## In5Te [Cm]
r2SCAN meta-GGA results
real permittivity ε′ at 633 nm: -18
imaginary part of the dielectric function at 633 nm: 24

## Hf2Pd8P [Immm, orthorhombic]
r2SCAN meta-GGA results
real permittivity ε′ at 633 nm: 13
imaginary part of the dielectric function at 633 nm: 18

## Sc6Te3SeS2 [C2/m, monoclinic]
r2SCAN meta-GGA results
real permittivity ε′ at 633 nm: -0.17
imaginary part of the dielectric function at 633 nm: 13

## Pd5AgAs2 [Immm, orthorhombic]
r2SCAN meta-GGA results
real permittivity ε′ at 633 nm: -8.8
imaginary part of the dielectric function at 633 nm: 16

## La2IrCu2 [C2/m]
r2SCAN meta-GGA results
real permittivity ε′ at 633 nm: 0.01
imaginary part of the dielectric function at 633 nm: 19

## BaMg2Sn4 [Immm, orthorhombic]
r2SCAN meta-GGA results
real permittivity ε′ at 633 nm: 10
imaginary part of the dielectric function at 633 nm: 25

## CoRh2Te6 [C2/m]
r2SCAN+rVV10 results
real permittivity ε′ at 633 nm: 1.9
imaginary part of the dielectric function at 633 nm: 20

## Pd5B2 [C2/c, monoclinic]
r2SCAN meta-GGA results
real permittivity ε′ at 633 nm: -5.5
imaginary part of the dielectric function at 633 nm: 20

## Ba2Cu2Zn15 [R-3m, rhombohedral]
r2SCAN meta-GGA results
real permittivity ε′ at 633 nm: -13
imaginary part of the dielectric function at 633 nm: 25

## W3PdB3 [Cmcm, orthorhombic]
r2SCAN meta-GGA results
real permittivity ε′ at 633 nm: 5.8
imaginary part of the dielectric function at 633 nm: 25

## Ta8NbMo2 [C2/m]
r2SCAN meta-GGA results
real permittivity ε′ at 633 nm: -0.97
imaginary part of the dielectric function at 633 nm: 17

## CaNi4SbP2 [P4/mmm, tetragonal]
r2SCAN meta-GGA results
real permittivity ε′ at 633 nm: 0.01
imaginary part of the dielectric function at 633 nm: 12

## Sc2SnTe [I41/amd, tetragonal]
r2SCAN+rVV10 results
real permittivity ε′ at 633 nm: 5.0
imaginary part of the dielectric function at 633 nm: 15

## LuMn2Si2 [I4/mmm, tetragonal]
r2SCAN meta-GGA results
real permittivity ε′ at 633 nm: 3.2
imaginary part of the dielectric function at 633 nm: 18

## ordered In0.2Ga0.8 [Fmmm, orthorhombic]
r2SCAN meta-GGA results
real permittivity ε′ at 633 nm: -53
imaginary part of the dielectric function at 633 nm: 22

## ordered ZrPdCuIn0.5Ga0.5 [P-4m2, tetragonal]
r2SCAN meta-GGA results
real permittivity ε′ at 633 nm: 0.00
imaginary part of the dielectric function at 633 nm: 15

## BaSr3Au3 [Cmcm, orthorhombic]
r2SCAN meta-GGA results
real permittivity ε′ at 633 nm: -7.0
imaginary part of the dielectric function at 633 nm: 7.8

## FeNi9Ga2 [P4/mmm, tetragonal]
r2SCAN meta-GGA results
real permittivity ε′ at 633 nm: -14
imaginary part of the dielectric function at 633 nm: 29

## ordered ScAs0.8P0.2 [I4/m, tetragonal]
r2SCAN meta-GGA results
real permittivity ε′ at 633 nm: 8.5
imaginary part of the dielectric function at 633 nm: 14

## WCrRuPt [Pmmm]
r2SCAN meta-GGA results
real permittivity ε′ at 633 nm: -4.5
imaginary part of the dielectric function at 633 nm: 38

## Ti2Cu2GeSiAs2 [P-4m2]
r2SCAN meta-GGA results
real permittivity ε′ at 633 nm: 6.4
imaginary part of the dielectric function at 633 nm: 19

## Ca5LaTl6 [Cmmm]
r2SCAN meta-GGA results
real permittivity ε′ at 633 nm: -9.0
imaginary part of the dielectric function at 633 nm: 11

## ScHfZn4 [Pmmm]
r2SCAN meta-GGA results
real permittivity ε′ at 633 nm: -5.1
imaginary part of the dielectric function at 633 nm: 14

## Y2Pt4ZnGe3 [P-4m2, tetragonal]
r2SCAN meta-GGA results
real permittivity ε′ at 633 nm: -3.9
imaginary part of the dielectric function at 633 nm: 11

## Pd4AuAl [Cmmm, orthorhombic]
r2SCAN meta-GGA results
real permittivity ε′ at 633 nm: -8.3
imaginary part of the dielectric function at 633 nm: 18

## La2RhAgGa [P21/m, monoclinic]
r2SCAN meta-GGA results
real permittivity ε′ at 633 nm: -2.4
imaginary part of the dielectric function at 633 nm: 17

## Ba4Ta3VO12 [Im-3m, cubic]
r2SCAN+U results
real permittivity ε′ at 633 nm: -2.2
imaginary part of the dielectric function at 633 nm: 1.6

## La2AuO4 [Cmce, orthorhombic]
r2SCAN meta-GGA results
real permittivity ε′ at 633 nm: 3.8
imaginary part of the dielectric function at 633 nm: 2.1

## Fe2ZnC [R3m, rhombohedral]
r2SCAN meta-GGA results
real permittivity ε′ at 633 nm: -0.02
imaginary part of the dielectric function at 633 nm: 23

## Nb4Ru7Ge6 [Im-3m, cubic]
r2SCAN meta-GGA results
real permittivity ε′ at 633 nm: 7.6
imaginary part of the dielectric function at 633 nm: 38

## Ti6Sn2C [Fm-3m, cubic]
r2SCAN meta-GGA results
real permittivity ε′ at 633 nm: 8.0
imaginary part of the dielectric function at 633 nm: 17

## Y4Ni3Sn [Pmm2, orthorhombic]
r2SCAN meta-GGA results
real permittivity ε′ at 633 nm: -3.5
imaginary part of the dielectric function at 633 nm: 18